Computed values

Crystal & Symmetry & Case & Theory & Mean phonon thermal conductivity at 300 K from Boltzmann transport with the HSE06 hybrid functional [W/mK] & Lattice thermal conductivity along the least conductive direction at 300 K (BTE, HSE06) [W/mK] & Anisotropy factor κ$_{lat}$(max)/κ$_{lat}$(min) at T = 300 K from the BTE with the HSE06 hybrid functional & Mode-averaged relative phonon linewidth ⟨Γ/ω⟩ (HSE06 + BTE, 300 K) [%] & HSE06 BTE fraction of phonon thermal conductivity arising from intermode tunneling at 300 K [%] \\
\hline
calcium nitride (Ca$_{3}$N$_{2}$) & Pbca & temperature: 300 & Boltzmann equation in the hybrid HSE06 & 4.51 & 4.20 & 1.18 & 2.25 & 15.29 \\